Computed values

Compound; lab value; Method; Formation energy [eV per atom]
zinc blende copper(I) iodide; formation enthalpy -67.9 kJ/mol (298.15 K); vdW-DF3-opt2; -0.13